DFT results

Compound, Method, Remark, Result
single carbon atom on a suspended single-layer 1H-MoS2 membrane with one sulfur atom missing from its upper side, rev-vdW-DF2 on r²SCAN+rVV10 geometries, "r2SCAN+rVV10 missed the one such barrier measured; bonds of the sheet break open; new bonds form within the sheet; partly strain, at r2SCAN+rVV10's lattice constant", transition-state energy for permeation relative to the free atom -2.63 eV
"one V atom on free-standing monolayer 1T-PtS2 with two S vacancies, one in each face and as close as they can be", RPBE on r²SCAN+rVV10 geometries, the same calculation in r2SCAN+rVV10 missed its lab check; may not be converged; the empty opening is metastable, transition-state energy for penetration relative to the free atom -3.71 eV
single Hf atom on freestanding 1T-HfS2 monolayer with two S vacancies at nearest sites on opposite faces, r²SCAN+rVV10, this method missed its lab check, "transition-state energy for penetration relative to the free atom -3.64 eV; transition-state energy for passing through the sheet, relative to bulk Hf 3.05 eV; energy relative to an adatom on the pristine sheet at the transition state for passing through 1.13 eV"
one S atom on free-standing monolayer h-BN with a four-atom hole (one N and its three neighbours) whose 6 rim atoms are replaced by O, r²SCAN+rVV10, r2SCAN+rVV10 missed the one such barrier measured; a lower path may be missing, "transition-state energy for permeation relative to the free atom 0.65 eV; transition-state energy for passing through, relative to an adatom on the pristine sheet 1.39 eV"
lone Au atom on a substrate-free pristine 1T-PtSe2 single layer, rev-vdW-DF2 on r²SCAN+rVV10 geometries, the same calculation in r2SCAN+rVV10 missed its lab check; may not be converged, transition-state energy for penetration relative to the free atom 0.37 eV
one Hf atom on free-standing monolayer 1T-HfSe2 with one Se vacancy in the upper face, RPBE on r²SCAN+rVV10 geometries, the same calculation in r2SCAN+rVV10 missed its lab check; may not be converged, transition-state energy for penetration relative to the free atom -2.49 eV; energy relative to an adatom on the pristine sheet at the transition state for passing through 1.51 eV
one Br atom on free-standing graphene with a divacancy rebuilt as three pentagons and three heptagons, r²SCAN+rVV10, r2SCAN+rVV10 missed the one such barrier measured; bonds of the sheet break open, "transition-state energy for permeation relative to the free atom 7.37 eV; energy relative to ½ Br2 at the transition state for passing through 8.52 eV; transition-state energy for passing through, relative to an adatom on the pristine sheet 8.11 eV"
"one Br atom on free-standing monolayer 1H-MoS2 with two S vacancies, one in each face and as close as they can be", rev-vdW-DF2 on r²SCAN+rVV10 geometries, "r2SCAN+rVV10 missed the one such barrier measured; bonds of the sheet break open; new bonds form within the sheet; partly strain, at r2SCAN+rVV10's lattice constant", "transition-state energy for permeation relative to the free atom 0.82 eV; energy relative to ½ Br2 at the transition state for passing through 2.06 eV; transition-state energy for passing through, relative to an adatom on the pristine sheet 1.65 eV"
single Hf atom on suspended single-layer GaSe with one V_Se in the top face, rev-vdW-DF2 on r²SCAN+rVV10 geometries, "the same calculation in r2SCAN+rVV10 missed its lab check; the highest hop lies on one face, not in the crossing", transition-state energy for penetration relative to the free atom -2.47 eV; energy relative to an adatom on the pristine sheet at the transition state for passing through -1.44 eV
one F atom on unsupported pristine monolayer WSe2 in the 1H phase, RPBE-D3(0) on r²SCAN+rVV10 geometries, "r2SCAN+rVV10 missed the one such barrier measured; partly strain, at r2SCAN+rVV10's lattice constant", transition-state energy for permeation relative to the free atom 1.77 eV; energy relative to ½ F2 at the transition state for passing through 2.75 eV
"one Cl atom on free-standing monolayer 1H-WS2 with two S vacancies, one in each face and as close as they can be", RPBE-D3(0) on r²SCAN+rVV10 geometries, "r2SCAN+rVV10 missed the one such barrier measured; bonds of the sheet break open; partly strain, at r2SCAN+rVV10's lattice constant", "transition-state energy for permeation relative to the free atom 1.11 eV; energy relative to ½ Cl2 at the transition state for passing through 2.41 eV; transition-state energy for passing through, relative to an adatom on the pristine sheet 1.95 eV"
"one Co atom on a free-standing 1H-MoSe2 monolayer with an Se tetravacancy, two adjacent sites vacant in both the top and bottom faces", HSE06+rVV10 on r²SCAN+rVV10 geometries, the same calculation in r2SCAN+rVV10 missed its lab check; the path didn't fully converge, transition-state energy for penetration relative to the free atom -2.74 eV; energy relative to an adatom on the pristine sheet at the transition state for passing through -1.62 eV
one Zr atom on a perfect InSe monolayer without a substrate, r²SCAN+rVV10, "this method missed its lab check; may not be converged; the highest hop lies on one face, not in the crossing", "transition-state energy for penetration relative to the free atom -1.90 eV; transition-state energy for passing through the sheet, relative to bulk Zr 4.06 eV"
one P atom on unsupported pristine monolayer WSe2 in the 1H phase, RPBE-D3(0) on r²SCAN+rVV10 geometries, "r2SCAN+rVV10 missed the one such barrier measured; bonds of the sheet break open; partly strain, at r2SCAN+rVV10's lattice constant", transition-state energy for permeation relative to the free atom 1.37 eV
isolated Re atom on free-standing monolayer 1H-MoS2 with one ring bounded by three vacant S columns, HSE06+rVV10 on r²SCAN+rVV10 geometries, the same calculation in r2SCAN+rVV10 missed its lab check, transition-state energy for penetration relative to the free atom -5.32 eV; energy relative to an adatom on the pristine sheet at the transition state for passing through -4.00 eV
one Br atom on freestanding h-BN monolayer with a 4-atom nanopore (one N and its 3 nearest neighbours missing), HSE06-D3(BJ) on r²SCAN+rVV10 geometries, "r2SCAN+rVV10 missed the one such barrier measured; bonds of the sheet break open; the top is no saddle, but the path's highest minimum; partly strain, at r2SCAN+rVV10's lattice constant", "transition-state energy for permeation relative to the free atom -2.25 eV; energy relative to ½ Br2 at the transition state for passing through -1.10 eV; transition-state energy for passing through, relative to an adatom on the pristine sheet -1.82 eV"